First-principles data

Pt2AlTaO8 [Immm] by r2SCAN meta-GGA => ρ_calc 9.44 g/cc, decomposition energy (negative if stable) 50 meV/atom, cohesive energy E_c 5.67 eV per atom
WMoSe4 [P-6m2] by r2SCAN meta-GGA => E_form -0.67 eV per atom
NaLi4 [I4/m] by r2SCAN meta-GGA => atomic volume 24.3 A^3/atom
Lu3Zr2Bi3 [P63/mcm] by GGA-PBE => ρ_calc 10.74 g/cc, decomposition energy (negative if stable) 18 meV/atom, cohesive energy E_c 4.58 eV per atom, DOS at the Fermi level 0.50 per eV per atom